Ti4Rh4AsP3 (P-43m)
functional: TPSS
E_form: -0.87 eV/atom